Cu2Al3 (P-3m1) by PBEsol -> electrical resistivity of a square nanowire 8 nm wide at 300 K 24.2 uOhm cm
ScTiRhPd (F-43m, #216) by r2SCAN -> net magnetic moment μ 0.00 μB/atom
La2Al3Ge4 (Cmce, #64) by r2SCAN -> net magnetic moment μ 0.00 μB/atom
Y2CoRhB4 (Pmc21, #26) by r2SCAN -> net magnetic moment μ 0.00 μB/atom
CsTi2Bi2O (P4/mmm) by r2SCAN+rVV10 -> theoretical density 7.08 g/cm³, ΔE vs. competing phases -14 meV atom⁻¹, crystal binding energy relative to isolated atoms 4.36 eV/atom, N(E_F) 0.32 per eV per atom
MnS2 (Pnnm, #58) by HSE06 -> calculated minimum direct energy gap 1.24 eV
BiGaO3 (R3c) by r2SCAN -> average LO phonon energy 61 meV, clamped-ion dielectric constant ε_∞ for polaron modeling 5.52, static relative permittivity ε_s entering the polaron model 37.9
Lu2RuZn (P4/mmm) by r2SCAN -> E_f -0.43 eV/atom
Cu2SnTe3 (Imm2) by r2SCAN+rVV10 -> volume 28.2 Å^3/atom
GdCo2B6 (Immm) by r2SCAN -> E(lowest non-FM order) − E(FM) -4 meV per magnetic atom
Ca2MgAg3 (R-3m) by PBEsol -> room-temperature resistivity 10.1 uOhm cm
SnO2 (P2/m, #10) by LDA -> static relative permittivity 9.8; vs lab value: SnO2 (P42/mnm): static permittivity 9 (ceramic)